{"formula": "monoclinic HfO2(-111) hydroxylated to 2.3 OH/nm² at terminal sites and 2.3 OH/nm² at bridging sites", "case": "reaction [C4H9S]* + MoO2Cl2 → Cl* + [C4H9S]MoO2Cl at a full inhibitor layer of butanethiol (bound by BuSH + OH* → C4H9S* + H2O; 3.8 per nm²), 10 Pa gas pressure, 1.31 nm² cell", "xc": "transition-state theory on optB88-vdW//r2SCAN+rVV10", "remark": "not checked against measurements; a higher saddle may lie on the way; in the adsorbed product the ligand only bridges to the surface; no saddle was found; the products lie above the transition state; with estimated vibrations", "log10 of the net rate per site in s⁻¹ at 250 °C, ignoring competing reactions": 0.4, "log10 of the net rate per site in s⁻¹ at 400 °C, ignoring competing reactions": 1.5, "log10 of the net rate per site in s⁻¹ at 550 °C, ignoring competing reactions": 2.2}